Computed values

crystal & space group & system & functional & remark & result \\
\hline
Zn8Hf9N18 & P3m1 & interstitial H & r2SCAN & - & binding energy E$_{b}$ of one inserted H atom 2.35 eV; excess volume of the cell with one added H atom over the pristine cell -0.5 Å^3; net cell magnetic moment change ΔM for one added H atom 0.00 μ_B \\
chalcopyrite-type LiPN$_{2}$ & - & hydrogen interstitial defect & r2SCAN & in a cell of 24 atoms & binding energy E$_{b}$ of one inserted H atom -3.18 eV; excess volume of the cell with one added H atom over the pristine cell 3.5 Å^3 \\
W4ReSi10 & I4/mmm & interstitial H & r2SCAN & - & binding energy E$_{b}$ of one inserted H atom -1.67 eV; excess volume of the cell with one added H atom over the pristine cell 4.5 Å^3; net cell magnetic moment change ΔM for one added H atom 0.00 μ_B \\
intermetallic Lu$_{5}$Pd$_{2}$Cu & I4/mcm & hydrogen interstitial defect & r2SCAN & in a cell of 16 atoms & binding energy E$_{b}$ of one inserted H atom 1.13 eV; excess volume of the cell with one added H atom over the pristine cell 1.5 Å^3 \\